DFT results

orthorhombic ordered W0.5Mo0.5O3 (Amm2), +3.38% shear strain between [010] and [001]
functional: DFT-PBE
strain energy: 1.852 meV/atom
shear component of the stress tensor: 1.210 GPa

tetragonal AgAl3 (P4/mmm), -2% biaxial strain in the (001) plane
functional: DFT-PBEsol
atomic volume: 16 A^3/atom

tetragonal ScGaAl2N4 (P-42m)
functional: DFT-PBEsol
theoretical bandgap: 3.0 eV

Ta3NbO10 (Amm2), +1.5% uniaxial strain along [100]
functional: DFT-PBEsol
remark: doubtful
direction-averaged hole mass m_h (harmonic mean): 8.083 mₑ

orthorhombic Nb3Mo3Al2 (Pmm2)
functional: PET-MAD-S 1.6 (machine-learned potential)
atomic volume: 16 A^3/atom

wurtzite magnesium selenide
functional: PBE+D3(BJ)
atomic volume: 26 A^3/atom

D023 HfAl3 (I4/mmm)
functional: PET-OMat-S (machine-learned potential)
modulus of rigidity (Hill average): 69.56 GPa
E_VRH: 170.6 GPa
elastic tensor component C11: 187.1 GPa
elastic tensor component C12: 69.79 GPa
elastic tensor component C13: 61.85 GPa
elastic tensor component C33: 175.2 GPa

Cu3PS2Se2 (C2), +4.5% shear strain between [100] and [010]
functional: HSE06+D4
theoretical bandgap: 1.3 eV

ScMnCo (Amm2)
functional: DFT-PBE
remark: doubtful
atomic volume: 14 A^3/atom

orthorhombic ordered Mg7Al0.5Ga0.5 (Amm2)
functional: PBE+D3(BJ)-ATM
remark: doubtful: it includes the strain energy of another functional's geometry
formation energy: 0.0 eV per atom

monoclinic TaSbO5 (Pm)
functional: DFT (r2SCAN)
remark: doubtful: it includes the strain energy of another functional's geometry
formation energy: -2.3 eV per atom

tetragonal Ti2CN (P4/mmm), at 8 GPa
functional: DFT-PBEsol
atomic volume: 9 A^3/atom

Zr2TaNb2N5 (Imm2), +1% uniaxial strain along [100]
functional: SevenNet-l3i5 (machine-learned potential)
atomic volume: 11 A^3/atom

ScAl3O6 (P-3m1), -3% biaxial strain in the (0001) plane
functional: DFT-PBEsol
strain perpendicular to the (0001) plane: 2.141 %

tetragonal CoZnTe2 (P-4m2), +3% biaxial strain in the (001) plane, other dimensions held
functional: PBEsol+U
net magnetic moment μ: 0.0 μB/atom

BiSb (R3m)
functional: DFT (r2SCAN)
atomic volume: 34 A^3/atom

smithsonite (zinc carbonate) (R-3c), -1.2% uniaxial strain along [0001]
functional: DFT-PBEsol
a-axis lattice constant: 4.677 angstrom
unit-cell edge length c: 14.70 angstrom
mass density: 4.484 g/cm^3
mean nearest-neighbour distance: 1.455 angstrom
minimum first-shell distance around C: 1.293 angstrom
d_max from C to its first coordination shell: 1.293 angstrom
measured: unstrained ZnCO3 (smithsonite, R-3c): a = 4.651, c = 14.977 Å, density = 4.45 g/cm³

orthorhombic LiHgPO4 (Pnma)
functional: revPBE
direction-averaged hole mass m_h (harmonic mean): 1.768 mₑ

monoclinic Ge2Bi2Te5 (Cm)
functional: DFT (r2SCAN)
remark: doubtful: the gap is so narrow that the bands may be inverted
direction-averaged hole mass m_h (harmonic mean): 0.285 mₑ

orthorhombic La4Mn3FeSi4 (Pmm2)
functional: PW91
net magnetic moment μ: 0.5 μB/atom

ScFeB4 (Pbam)
functional: DFT-PBE
net magnetic moment μ: 0.0 μB/atom

trigonal TiSn3S3Se5 (P3m1), +1% biaxial strain in the (0001) plane, other dimensions held
functional: PBE+D3(BJ)
remark: doubtful: the gap is so narrow that the bands may be inverted
average electron effective mass: 0.78 mₑ

orthorhombic YHfCo11 (Imm2), +1.12% shear strain between [001] and [010]
functional: PET-OMat-S (machine-learned potential)
strain energy: 0.231 meV/atom
shear component of the stress tensor: 0.499 GPa

trigonal ordered Cd0.5Zn0.5Te (P3m1)
functional: PET-OMat-S (machine-learned potential)
elastic tensor component C44: 14.53 GPa

rhombohedral Mg2Cu3Zn (R-3m)
functional: DFT (r2SCAN)
DOS within ~0.2 eV of E_F: 0.381 states/eV per atom

trigonal BeCdNBr (P3m1), at 5 GPa
functional: DFT-PBE
theoretical lowest direct band-gap energy E_dir: 0.800 eV

monoclinic GeSi2N4 (P21/m), +1.6% biaxial strain in the (001) plane
functional: GFN1-xTB (tight binding)
strain energy: 5.565 meV/atom
⟨σ_∥⟩ (tension positive): 4.677 GPa

MgAlSe2I (P2/m)
functional: GW (G0W0@PBEsol)
theoretical bandgap: 2.1 eV

cubic Ba2ZrTiO6 (Fm-3m), -0.8% biaxial strain in the (110) plane
functional: SevenNet-l3i5+D3(BJ) (machine-learned potential)
strain energy: 1.807 meV/atom
⟨σ_∥⟩ (tension positive): -2.628 GPa

tetragonal MnCoAl2 (P4/mmm), +2.4% biaxial strain in the (110) plane, other dimensions held
functional: DFT (r2SCAN)
net magnetic moment μ: 0.9 μB/atom

PbHfNP, freestanding sheet
functional: DFT (r2SCAN)
theoretical bandgap: 0.0 eV

hexagonal Li3Bi (lithium bismuthide) (P63/mmc)
functional: DFT-PBE
remark: doubtful
average electronic part of the relative permittivity: 10.22
static refractive index n(0) averaged over directions: 3.198